DFT results

Within rigid-ion Morse (force field), MgZn2O3 [#36] (Cmc21 site ordering, fraction of unlike pairs = 33%) is found to have a configurational energy relative to the ordered Cmc21 structure containing 56% unlike pairs of 0.322 meV per atom.